formula & method & shear modulus μ [GPa] & modulus of elasticity [GPa] & Poisson ratio (ν) & D_calc [g/cm^3] & bulk modulus under hydrostatic loading [GPa] & elastic anisotropy index Aᵁ \\
\hline
half-Heusler HfRhAs & r2SCAN meta-GGA & 61.4 & 164 & 0.33 & 10.7 & 165 & 0.31 \\